{"compound": "Sb₂S₃", "system": "two-dimensional structure", "method": "HSE06@PBE", "ionization energy [eV]": 6.01}
{"compound": "SnZn3S2Se2", "system": "sheet", "method": "HSE", "remark": "doubtful", "ionization energy [eV]": 5.29}
{"compound": "Bi2S3", "system": "sheet", "method": "HSE06@PBE", "ionization energy [eV]": 6.88}
{"compound": "PtSe₂", "system": "two-dimensional structure", "method": "PBEsol+SOC", "ionization energy [eV]": 5.52}
{"compound": "InGaSSe", "system": "two-dimensional structure, under an in-plane biaxial strain of +3%", "method": "DFT-LDA", "remark": "doubtful", "ionization energy [eV]": 6.25}
{"compound": "ZrSSe", "system": "two-dimensional structure, under an in-plane biaxial strain of +1.6%", "method": "vdW-DF-C09", "remark": "doubtful", "ionization energy [eV]": 5.84}
{"compound": "AsSbSeTe2", "system": "sheet", "method": "GGA-PBE", "ionization energy [eV]": 4.62}
{"compound": "Sb₂STe₂", "system": "two-dimensional structure", "method": "GGA-PBEsol", "remark": "doubtful", "ionization energy [eV]": 4.88}
{"compound": "Mo₂SSe₃", "system": "two-dimensional structure", "method": "GGA-PBE", "remark": "doubtful", "ionization energy [eV]": 5.26}
{"compound": "CoF₂", "system": "two-dimensional structure", "method": "GGA-PBEsol", "ionization energy [eV]": 5.87}
{"compound": "ZrAsBr", "system": "two-dimensional structure, under an in-plane biaxial strain of +1%", "method": "GGA-PBE", "remark": "doubtful", "ionization energy [eV]": 6.26}
{"compound": "CdCl₂", "system": "two-dimensional structure", "method": "HSE", "ionization energy [eV]": 8.85}